Computed values

Calculations on the B_Si–H_i complex in beta-N4Si3 [P63/m, hexagonal] (total spin moment of 1 μB in the -1 charge state and 0 μB in the -2 charge state, with a metastable structure in the -2 charge state) with HSE06 hybrid DFT (remark: one charge is never the lowest (negative U); it has rearranged away from the named sites; the pair isn't bound at some charges; one vibration describes it poorly; from an extrapolated curve; such barriers missed their lab check, and real ones can be far lower) yield an Eb,p (classical, CC diagram, q = -2 before capture) of 0.62 eV.
Calculations on V_O defect in the interface region of a-Al2O3 on a-InGaZn4O7 (2.2 Å into the amorphous InGaZn4O7 from interface 1, total charge +2, reaction: H in the O vacancy + H on a nearby anion → the vacancy + H2) with r2SCAN meta-GGA (remark: one path at one site in one model; not checked against measurements) yield a reverse energy barrier of 0.25 eV.
With DFT (PBEsol), we obtain for BaZrO3 with the perovskite structure ((001) film at +3% biaxial strain, space group Ima2, pseudocubic axes a ≤ b) (remark: the same calculation in r2SCAN+rVV10 missed its lab check; functionals disagree on how polar it is; the cell is polar, so this may be a frozen ferroelectric's response; r2SCAN+rVV10 missed a lab check of how strain shifts anatase's soft mode) a frequency of the a-polarised soft phonon of 31 cm⁻¹, a b-axis soft-mode frequency of 31 cm⁻¹, a c-axis soft-mode frequency of 83 cm⁻¹, a proportion of the ionic dielectric response along a arising from the soft phonon of 0.14, a soft-mode dielectric strength normalised to the sum over all polar phonons (E ∥ b) of 0.14 and a proportion of the ionic dielectric response along c arising from the soft phonon of 0.12.
With r2SCAN meta-GGA, we obtain for the Σ83 (735)[11-2] symmetric tilt grain boundary in bcc Mo (remark: not checked against measurements; the work of separation may be too high; may not be converged) a work of separation of 4.44 J/m2.
Calculations on the initial uptake of (ethylcyclopentadienyl)(pyrrolyl)ruthenium after the inhibitor bis(dimethylamino)dimethylsilane (100 Pa; a layer with a one-molecule gap in each cell wherever it stays) on pair of bare Ru(0001) and, as its reference, amorphous SiO2 with 4.1 OH/nm² (precursor pressure of 10 Pa) with transition-state theory on optB88-vdW//r²SCAN+rVV10 (no better than guessing on published processes) (remark: r2SCAN+rVV10 missed its lab check on sticking probabilities; first steps on ideal surfaces, not a film's selectivity; one patch of a glass that a learned potential made; the slab has a lower form; this approach missed its lab check on selectivity; uptake on Ru(0001) is rough; uptake on SiO2 is rough) yield a log10 of the uptake selectivity for Ru(0001) over SiO2 (ratio of rates) at 350 °C of 3.6.
With PBEsol ΔSCF on r²SCAN+rVV10 geometries, we obtain for a C atom (in C9H24NO3Si, which has no bond to the surface; bonded to 3 H and C; one of 3 alike) of reacted (3-aminopropyl)triethoxysilane (turned into C9H24NO3Si (with H from the slab, with no bond to the surface)) on Ru(0001), with a full layer of H in fcc hollows (coverage 0.63 per nm²) (remark: its lab check passed, but had no case like this; other products may be lower; the hole is probably overscreened in this small cell) a binding energy of the C 1s photoemission line (zero at the Fermi level, calibrated using one measured line) of 285.22 eV.
With transition-state theory on rev-vdW-DF2//r²SCAN+rVV10, we obtain for bis(ethylbenzene)molybdenum adsorbed on a full inhibitor layer of aniline (bound by aniline → C6H6N* + ½ H2; 2.0 per nm²) on W(110) (clean surface) (in-plane cell area 1.48 nm², pressure of the gas 10 Pa) (remark: not checked against measurements; a structure isn't fully relaxed; with estimated vibrations) a log₁₀ of the equilibrium fractional surface coverage of the undissociated molecule at 250 °C, reactions excluded of -5.7.
Calculations on a ferroelectric Pca2_1 Hf0.5Zr0.5O2(001) film sandwiched between W(110) electrodes under short-circuit conditions (8 cation planes thick, ordered alloy, bcc W strained to fit the film, abrupt single-domain model, polarization counted from cubic fluorite, with 1/2 N added for each outermost cation at its top interface, polarized toward the top interface, planes counted from the interface that the polarization points away from) with r²SCAN+rVV10 (remark: not checked against measurements) yield a PDOS of cation plane 7 at the Fermi level of 0.0052 per eV per cation and a PDOS of cation plane 8 at the Fermi level of 0.099 per eV per cation.